Computed values

Crystal & Symmetry & Case & Functional & Remark & Net magnetic moment [μB per atom] \\
\hline
FeIrMnSn & Pmmm, no. 47 & - & MS-B86bl & - & 1.54 \\
F$_{6}$MoSr & I4/m, no. 87 & -2% uniaxial deformation along [110] & HSE06 & - & 0.25 \\
Ag$_{8}$Mn & I4/mmm, no. 139 & - & optB88-vdW & not the ground state & 0.48 \\
CoNi$_{4}$Pd & F$\bar{4}$3m, no. 216 & - & PBEsol & doubtful & 0.77 \\
CoIr & Fddd, no. 70 & - & HISS & - & 1.06 \\
CoCuAg8 & Cmmm & - & r2SCAN & not the ground state & 0.20 \\
Fe$_{2}$MnPt & I4/mmm, no. 139 & using the MnFe$_{2}$Ni cell parameters & PBEsol & doubtful & 0.32 \\
Ag$_{5}$Cr & Cmmm, no. 65 & - & MS0 & - & 0.00 \\